Computed values

## ThCr2Si2-type Pd2SrSb2 (101) surface, terminated by Sr over Pd and, on the other side, terminated by Pd over Sb
r²SCAN results
mean E_surf: 0.77 J/m²
mean tensile surface stress averaged over in-plane directions: 0.7 N/m

## CaAuSi (Imm2), (101) surface, ending in Ca over 2 Si and, on the other side, ending in Ca over 2 Au
r²SCAN results
mean E_surf: 1.20 J/m²
mean tensile surface stress averaged over in-plane directions: 0.5 N/m

## Bi12SiO20 (100) surface (I23, no. 197), terminated by 2 O over 4 Bi and, on the other side, terminated by 2 O over Bi2O2
r²SCAN results
mean E_surf: 0.59 J/m²
filled surface-state position with respect to the VB maximum: 0.31 eV
mean tensile surface stress averaged over in-plane directions: -0.3 N/m

## InPt2La (0001) surface (P6_3/mmc, no. 194), terminated by La over Pt and, on the other side, terminated by Pt over In
r²SCAN results
mean E_surf: 1.16 J/m²
mean tensile surface stress averaged over in-plane directions: 0.4 N/m

## Tm3Al2 (P42/mnm), (100) surface, ending in 2 Tm over 2 Al and, on the other side, ending in 2 Al over Tm
r²SCAN results
mean E_surf: 1.28 J/m²
mean tensile surface stress averaged over in-plane directions: 0.8 N/m

## Fe4LaP12 (211) surface (Im-3, no. 204), terminated by P over LaFe (out of LaFe2) and P and, on the other side, terminated by Fe (out of LaFe2) over P
r²SCAN results
mean E_surf: 1.75 J/m²
mean tensile surface stress averaged over in-plane directions: -0.1 N/m

## Al8Cu4Ca (101) surface (I4/mmm, no. 139), terminated by Al over Cu2Al2 and, on the other side, terminated by Al over CaCu2Al2
r²SCAN results
mean E_surf: 1.22 J/m²
mean tensile surface stress averaged over in-plane directions: 1.6 N/m

## In3Ni2Y3 (11-20) surface (P-62m, no. 189), terminated by 2 Y over In and, on the other side, terminated by Y over 2 Ni
r²SCAN results
mean E_surf: 1.27 J/m²
mean tensile surface stress averaged over in-plane directions: 0.8 N/m

## Ni5P2 (10-11) surface (P6_3cm, no. 185), terminated by Ni over NiP, Ni and P and, on the other side, terminated by Ni over NiP and Ni2P
r²SCAN results
mean E_surf: 1.73 J/m²
mean tensile surface stress averaged over in-plane directions: 1.7 N/m

## PrAl3(BO3)4 (C2/c), (001) surface, ending in O over O and Al and, on the other side, ending in O over O and B
r²SCAN results
mean E_surf: 1.00 J/m²
filled surface-state position with respect to the VB maximum: 0.89 eV
mean tensile surface stress averaged over in-plane directions: 3.0 N/m

## Al3CoLu2 (10-11) surface (P6_3/mmc, no. 194), terminated by half a plane of Lu over 2 Al and, on the other side, terminated by half a plane of Lu over Lu and Al
r²SCAN results
mean E_surf: 1.66 J/m²
mean tensile surface stress averaged over in-plane directions: 1.4 N/m

## Pd3RuLa2Ge4 (100) surface (P-4m2, no. 115), terminated by LaRuPdGe2 over LaPd2Ge2 and, on the other side, terminated by LaPd2Ge2 over LaRuPdGe2
r²SCAN results
mean E_surf: 1.25 J/m²
mean tensile surface stress averaged over in-plane directions: 2.2 N/m

## Zn3Te2Se (Cc), (101) surface, ending in Zn over ZnTe2Se
r2SCAN+rVV10 results
mean E_surf: 0.46 J/m²
mean tensile surface stress averaged over in-plane directions: 0.4 N/m

## MnSb2Te4 (C2/m), (001) surface, ending in Te over Sb, Te and Mn and, on the other side, ending in Te over Sb
r2SCAN+rVV10 results
mean E_surf: 0.23 J/m²
mean tensile surface stress averaged over in-plane directions: 0.1 N/m

## Ag2BaGeSeS3 (11-1) surface (P1, no. 1), terminated by Ag over 2 S and, on the other side, terminated by Ag over SeS
r2SCAN+rVV10 results
mean E_surf: 0.49 J/m²
mean tensile surface stress averaged over in-plane directions: 0.9 N/m

## Sn6NiTm2 (001) surface (Cmmm, no. 65), terminated by NiSn4 over Tm2Sn2 and, on the other side, terminated by Tm2Sn2 over NiSn4
r²SCAN results
mean E_surf: 1.07 J/m²
mean tensile surface stress averaged over in-plane directions: 1.2 N/m